Li6UO6 (R-3m); DD-RSH-CAM; calculated band gap Eg 6.58 eV
Ag₂CdSiS₂Se₂ (C2), biaxial ε∥ = +1.6%, (001) plane; r2SCANh; calculated band gap Eg 1.66 eV
wurtzite CdO; HSE06; calculated band gap Eg 1.12 eV; vs observed: CdO (phase not stated): band gap = 0.84 eV (100 K, indirect, thermoreflectance)
Mo5W4Al (P4/mmm); LDA; calculated band gap Eg 0.00 eV
C₅H₁₆N₂O₁₀P₂ (P1̄), pressure: 1 GPa; HSE06+D3(BJ); calculated band gap Eg 5.69 eV
phenanthrene (C₁₄H₁₀), pressure: 3 GPa; HSEsol; calculated band gap Eg 3.23 eV
CuFeBr₂I₂ (P1), ε_biax = +2% in the (001) plane, all other strains zero; GW (G0W0 from r2SCAN); calculated band gap Eg 1.95 eV
BaZn₂Si₂O₇ (Cmcm); HSE06; calculated band gap Eg 5.26 eV
C₃₂H₃₀O₈S₂ (P1̄), pressure: 1 GPa; PBEsol+D3(BJ); calculated band gap Eg 0.69 eV
Al₄BPAs₄ (Imm2); PBE0; calculated band gap Eg 2.12 eV
CdI2-type ZrTe₂, uniaxial [11̄00] strain of +1.6%, laterally clamped; HSE06+D3(BJ); calculated band gap Eg 0.00 eV
lead mercury selenide Pb₃HgSe₄ (P1); r²SCAN; calculated band gap Eg 0.77 eV